DFT results

aqueous [La(HO2)2(OH)(H2O)3], roughly dodecahedral, singlet, ligand bound by 2 O and 2 OH, protonated at coordinated O ×2; ligand, in any protonation state: peroxide by B3LYP-D4/C-PCM with no outer waters → maximum La–O(water) bond length 3.090 angstrom